DFT results

crystal, case, functional, remark, "surface energy (mean of both faces, relative to the equally strained crystal) [J/m2]", energy relative to the bulk monoclinic (P21/c) phase without strain [meV per cation], magnitude of the difference between its faces' vacuum levels [eV]
isolated slab with 6 metal-atom layers built from bulk P42/nmc HfO2 in the (110) orientation, "ε∥ = -3% (biaxial), both faces clean, (hkl) in the 3.6 × 3.6 × 5.2 Å setting", HSE06 on r²SCAN+rVV10 geometries, not checked against measurements; it may have no barrier to the lower form; only metastable, 1.61, 665.4, 0.01